hydrogenation of the surface acac ligand to Hacac* by CH<sub>3</sub>OH*, leaving CH<sub>3</sub>O*, on Mo(110), Hacac: acetylacetone (enol), acac: acetylacetonate / harmonic transition-state theory on rev-vdW-DF2 (remark: this method missed its lab check on barriers) / log10 of the backward rate constant in s⁻¹ (300 °C, per site at unit coverages): 9.1
O<sub>2</sub> interstitial in amorphous InGaZnO<sub>4</sub> with a low mass density of 5.53 g cm⁻³, at a void-edge site hosting molecular O<sub>2</sub> (S = 1) at q = 0, neither O coordinated to a metal / r2SCAN (remark: a learned potential made the glass; not checked against measurements, and a related check on crystals missed; one site in one model) / transition level below conduction band (0/-2): -0.04 eV / transition level below conduction band (0/-1): -0.19 eV / transition level below conduction band (-1/-2): 0.10 eV
cyclo[CCH(O)CH2CHCHCH] adsorbed on Ru(10-11) / rev-vdW-DF2 / shortest bond from adsorbate O to surface Ru: 2.07 Å / shortest bond from adsorbate C to surface Ru: 2.09 Å / O-C bond length within the adsorbate: 1.45 Å / longest C-C bond length within the adsorbate: 1.54 Å
fluorinated monoclinic HfO<sub>2</sub>(-111) with 18.3 × 10¹⁴ F atoms/cm², one impact of a neutral 25 eV F atom, incident along the normal, on a line that passes 1.14 Å from F 1.0 Å above the top and 1.30 Å from Hf 0.5 Å below the top, slab at 0 K, at the moment of the greatest force on the projectile / PBEsol on r²SCAN geometries (remark: not checked against measurements; one trajectory, not a mean) / potential energy (relative to the slab at rest and the projectile far away): 10.45 eV
hydroxylated α-quartz SiO<sub>2</sub>(0001) surface with a geminal silanol density of 9.7 OH/nm², etch step (*O)SiF3 + HF(g) → *OH + SiF4(g) (HF breaking the last Si-O back bond, with a neighbouring group of the surface as the proton's relay; once the site has reacted with 1 HF), surface area of 1.44 nm² per cell / transition-state theory on rev-vdW-DF2//r²SCAN+rVV10 (remark: r2SCAN+rVV10 missed its lab check on barriers; a higher saddle may lie on the way) / log10 of the rate of crossing the barrier in s⁻¹ (from the gas at 1 Torr, per free site, 25 °C): -7.5 / log10 of the rate of crossing the barrier in s⁻¹ (from the gas at 1 Torr, per free site, 250 °C): -3.8 / log10 of the rate of crossing the barrier in s⁻¹ (from the gas at 1 Torr, per free site, 600 °C): -1.8 / log10 of the rate constant of crossing the barrier in s⁻¹ (from the adsorbed state, 25 °C): -5.9 / log10 of the rate constant of crossing the barrier in s⁻¹ (from the adsorbed state, 250 °C): 1.5 / log10 of the rate constant of crossing the barrier in s⁻¹ (from the adsorbed state, 600 °C): 5.5
a-In–Ga–Zn–O with cation ratio In:Ga:Zn = 1:1:2, O atom (bonded to 1 Ga and 2 Zn; 3.11 Å from the defect) at an O vacancy (charge 0; the missing O was bonded to 1 In, 1 Ga and 2 Zn; nearest metals Zn at 1.8 Å, Ga at 2.1 Å, In at 2.5 Å, Zn at 2.6 Å and Zn at 2.9 Å) / r2SCAN (remark: not checked against measurements; a learned potential made the glass; with the core hole its sign may differ) / initial-state O 1s binding-energy shift (relative to its element's mean in the defect-free film): -0.41 eV / initial-state O 1s binding-energy shift (relative to the same atom without the defect): -0.21 eV
fcc Cu symmetric tilt Σ5 (310)/[001] GB with Ru solute, 1 solute atom per 0.81 nm² / r2SCAN (remark: only its sign was checked against measurements) / Rice-Wang change in the work of separation per solute atom (negative if embrittling) (solute at its most stable site on either fracture surface): 0.21 eV / change in the work of separation per area (solute at its most stable site on either fracture surface): 0.04 J/m²
clean p(2×2)-reconstructed Si(100) surface with asymmetric dimers, reaction Si3H8 → SiH2(SiH3)* + SiH3*, A = 1.18 nm² per cell / HSE06-D3(BJ)//r²SCAN+rVV10 (remark: r2SCAN+rVV10 missed its lab check on barriers; a higher saddle may lie on the way; a lower path may exist; an unconfirmed saddle) / activation barrier (from the adsorbed state): 0.55 eV / transition-state energy (relative to the separated reactants): -0.49 eV
Mn substituting for Ni at the Σ3 (111)[1-10] symmetric tilt grain boundary in CsCl-type NiAl, 7.04 solute atoms per nm² / r2SCAN / shortest Mn-Al distance: 2.56 Å / shortest Mn-Ni distance: 2.69 Å / Bader charge of the Mn solute: -0.17 e / expansion normal to the boundary, relative to the clean one: 0.14 Å / magnetic moment of the Mn solute: 3.28 μB
a-In–Ga–Zn–O with cation ratio In:Ga:Zn = 2:1:2, In atom (bonded to 6 O; 3.94 Å from the defect) at interstitial H (charge -1; as H on metal; nearest metals In at 1.9 Å, In at 2.0 Å, Zn at 3.1 Å, Zn at 3.2 Å and In at 3.3 Å) / LAK on r²SCAN geometries (remark: such values missed their lab check, which had only other elements; a learned potential made the glass; the structure isn't a minimum in HSE06; usually not the lowest form at this charge) / quadrupole coupling C_Q of ¹¹⁵In: -212 MHz
Rh(Me-amd)(CO) adsorbed on Rh(111), Me-amd: N,N'-dimethylacetamidinate / rev-vdW-DF2 (remark: this method missed its lab check) / formation energy (against Rh(s), CH4(g), NH3(g), H2O(g) and H2(g)): 4.53 eV
the aqueous conversion of [Cu(C6H4O2)(OH)(H2O)]⁻ (square planar, doublet, ligand bound by 2 phenolic O) to [Cu(C6H4O2)(OH)]⁻ (T-shaped, doublet, ligand bound by 2 phenolic O), balanced by liquid water; ligand, in any protonation state: catecholate / r²SCAN-D4/SMD//B3LYP-D4 with no outer waters (remark: not checked against measurements) / standard Gibbs energy change at 25 °C: 29.4 kJ/mol
gas-phase reaction Hf(NMe2)3(OEt) → Hf(NMe2)3(OH) + C2H4 / r²SCAN-D4//PBE0-D3(BJ) (remark: not checked against measurements) / activation enthalpy at 298 K (one step): 259.5 kJ/mol
gas-phase protolysis MoH2Cp2 + HI → MoH2CpI + CpH / ωB97X-D3(BJ) / Mo-C distance (reacting bond in the first reactant): 2.22 Å / Mo-C Mayer bond order (reacting bond in the first reactant): 2.41 / Hirshfeld charge on the Mo in the first reactant: 0.35 e / H-I distance (reacting bond in the second reactant): 1.61 Å / H-I Mayer bond order (reacting bond in the second reactant): 0.99
the gas-phase ion-pair formation e⁻ + CuCp(NH3) → Cu(NH3)⁺ + Cp⁻ + e⁻ / PBE0-D3(BJ)//ωB97X-D3(BJ) (remark: not checked against measurements) / thermochemical threshold energy at 0 K: 7.22 eV
single Rh adatom on the Si-terminated surface of the MnP-type RhSi(001) slab, non-reconstructed surface, lowest-γ termination / r²SCAN + transition-state theory with r²SCAN vibrations (remark: this method missed its lab check on pure metals' adatoms; its lowest form is Si vacancy plus Si adatom plus Rh adatom; may depend on the cell's size; may not be converged with the cell's size; this ideal face wouldn't be stable in equilibrium) / log10 of the defect's own diffusion coefficient in cm²/s at 300 °C (along [010]): -8.7 / log10 of the surface mass-transport diffusivity δD in cm³/s at 100 °C (along [010], stoichiometric crystal): -24.1 / log10 of the surface mass-transport diffusivity δD in cm³/s at 300 °C (along [010], stoichiometric crystal): -19.8 / log10 of the surface mass-transport diffusivity δD in cm³/s at 400 °C (along [010], stoichiometric crystal): -18.7
wurtzite AlN with Sc on 41.7% of the cation sites, (0001) film at +2% biaxial strain, one quasi-random Al28Sc20N48 cell / LDA (remark: the same calculation in r2SCAN+rVV10 missed its lab check; functionals disagree widely) / electromechanical coupling kt²: 59.0 %
the reaction HI* → H* + I* on Al-terminated θ-CuAl2(001) / harmonic transition-state theory on r²SCAN+rVV10//rev-vdW-DF2 (remark: the same calculation in rev-vdW-DF2 missed its lab check on barriers) / log10 of the forward rate constant in s⁻¹ (200 °C): 12.7 / log10 of the forward rate constant in s⁻¹ (300 °C): 12.6 / log10 of the forward rate constant in s⁻¹ (400 °C): 12.6 / log10 of the backward rate constant in s⁻¹ (300 °C, per site at unit coverages): -1.3 / log10 of the reaction probability per collision from the gas (300 °C): -0.1
gas-phase abstraction Ru(dmbd)(CO)3 + OH → Ru(CH3C(CH2)C(CH2)CH2)(CO)3 + H2O, dmbd: 2,3-dimethylbutadiene / PW6B95-D3(BJ)//ωB97X-D3(BJ) (remark: the same calculation in ωB97M-V missed its lab check on transition metals' reaction enthalpies) / reaction enthalpy at 298 K: -104.0 kJ/mol
Σ43 (556)[1-10] symmetric tilt grain boundary in bcc Ta / r2SCAN (remark: not checked against measurements) / work of cleaving the perfect crystal on the boundary's planes: 5.94 J/m²
MoO<sub>2</sub>Br* on Si-terminated t-MoSi<sub>2</sub>(112) / r²SCAN+rVV10//rev-vdW-DF2 (remark: the same calculation in rev-vdW-DF2 missed its lab check on binding energies; the surface itself rearranges) / harmonic free energy of adsorption at 10 Pa (200 °C): -3.78 eV / harmonic free energy of adsorption at 10 Pa (300 °C): -3.48 eV / harmonic free energy of adsorption at 10 Pa (400 °C): -3.18 eV
zircon-type hafnium(IV) silicate, H-B pair (H<sub>i</sub>–B<sub>Si</sub>), charge 0, C1 symmetry, local vibrational mode: the 2nd highest of 4 / r2SCAN (remark: its lab check passed, but had no case like this) / isotope shift of the harmonic wavenumber (¹⁰B in place of ¹¹B at the defect's B): 41.0 cm-1
clean (110) facet of W, inhibitor layer of pentanenitrile (bound by BuCN → C5H8N* + ½ H2), A = 1.48 nm² per cell / RPBE//r²SCAN+rVV10 (remark: r2SCAN+rVV10 missed its lab check on layers' densities and losses) / reaction energy per added molecule (from 0 to 0.7 per nm²): -1.29 eV / reaction energy per added molecule (from 0.7 to 1.3 per nm²): -1.41 eV / reaction energy per added molecule (from 1.3 to 2 per nm²): -1.38 eV / reaction energy per added molecule (from 2 to 2.7 per nm²): -0.04 eV / reaction energy per added molecule (from 2.7 to 3.4 per nm²): 1.55 eV
4H-carborundum, interstitial N (N<sub>i</sub>) diffusion, path: the lowest for long-range travel within one plane, charge 0 / r2SCAN (remark: a rival form or path lies close; the supercell may bias an open shell's anisotropy; not checked against measurements) / migration barrier at a hydrostatic volume change of -1.5%: 2.417 eV / migration barrier at a hydrostatic volume change of +1.5%: 2.455 eV / migration barrier at -2% biaxial strain in the (001) plane: 2.520 eV / migration barrier at +2% biaxial strain in the (001) plane: 2.294 eV / migration barrier at -1% strain under uniaxial stress along [100] in the most favourable orientation: 2.439 eV / migration barrier at +1% strain under uniaxial stress along [100] in the most favourable orientation: 2.405 eV
a-In–Ga–Zn–O with cation ratio In:Ga:Zn = 1:3:2, O atom (bonded to 2 In and 1 Ga; 3.66 Å from the defect) at interstitial H (charge -1; as a hydroxyl; nearest metals Ga at 2.4 Å, Zn at 2.5 Å, In at 3.1 Å, Ga at 3.4 Å and Zn at 3.7 Å) / r2SCAN (remark: not checked against measurements; a learned potential made the glass; it may ionize in a larger cell; metals trap two of the electrons, and in HSE06 such forms are almost never as stable as charge +1; without the cell's charged background, about 0.2 eV higher per unit of positive charge; with the core hole its sign may differ) / initial-state O 1s binding-energy shift (relative to its element's mean in the defect-free film): -0.26 eV / initial-state O 1s binding-energy shift (relative to the same atom without the defect): 0.13 eV
ZrF<sub>4</sub> (β polymorph), (100) surface, reaction Zr(PMe3)* + PMe3(g) → Zr(PMe3)2* at a top Zr atom (originally bonded to 6 F), surface area of 1.54 nm² per cell / RPBE//r²SCAN+rVV10 (remark: not checked against measurements; a state may be metastable) / reaction energy of the ligand's uptake: 1.13 eV
an intermediate of the gas-phase ligand exchange Co(CH2CHCH2)(CO)3 + AlCl3 → CoCl(CO)3 + Al(CH2CHCH2)Cl2, singlet, with both the old and the new bonds / ωB97X-D3(BJ) / Al-C distance (bond that the reaction forms): 2.04 Å / Al-C Mayer bond order (bond that the reaction forms): 0.86
V<sub>5</sub>SiB<sub>2</sub> [I4/mcm], structure optimized with r2SCAN / PBEsol / product ρλ of resistivity and mean free path (constant mean free path, along a): 17.4 ×10⁻¹⁶ Ω m² / product ρλ of resistivity and mean free path (constant mean free path, along c): 16.0 ×10⁻¹⁶ Ω m² / product ρλ of resistivity and mean free path (constant mean free path, from the conductivity's mean over directions): 16.9 ×10⁻¹⁶ Ω m²
the aqueous reaction HF + H4O4Si2 (SMILES O[Si]1(O)O[SiH2]O1) → SiF(OH)2(OSiH2OH), undissociated molecules at 1 mol/L in pure water, no explicit solvent / DLPNO-CCSD(T)/CBS//B3LYP-D4 plus ωB97M-V/SMD solvation (remark: checked against only a few measurements; the continuum hydrates HF too weakly) / Gibbs energy of reaction at 25 °C: -118.9 kJ/mol
an isolated pair of neutral Xe and Tl atoms, lowest electronic state found, relative to the separate atoms / scalar-relativistic MP2 (remark: not checked against measurements) / interaction energy (0.45 Å apart): 6495.9 eV / interaction energy (0.5 Å apart): 4729.5 eV / interaction energy (0.6 Å apart): 2664.6 eV / interaction energy (0.7 Å apart): 1555.7 eV / interaction energy (0.9 Å apart): 604.5 eV / interaction energy (1 Å apart): 386.5 eV
a-In–Ga–Zn–O with cation ratio In:Ga:Zn = 1:1:4, O atom (bonded to 4 Zn; 3.90 Å from the defect) at interstitial H (charge +1; as a hydroxyl; nearest metals Zn at 2.3 Å, Zn at 2.4 Å, Zn at 2.5 Å, Zn at 2.6 Å and In at 2.7 Å) / HSE06 on r²SCAN geometries (remark: such values missed their lab check; a learned potential made the glass) / quadrupole coupling C_Q of ¹⁷O: 1.22 MHz
clean α-Al<sub>2</sub>O<sub>3</sub>(0001) surface, ordered monolayer of the phosphonic acid C18H39O3P (R-PO(OH)2 → RPO3H* + H*, R = octadecyl, H* on a surface anion) / BEEF-vdW on rev-vdW-DF2 geometries (remark: this kind of calculation missed its lab check; at one density or more, protons moved, so the layer isn't quite the equation's product; at one density or more, includes a rearrangement of the surface) / packing density with the lowest energy per molecule (out of 2.56, 3.41 and 5.11): 2.56 molecules/nm²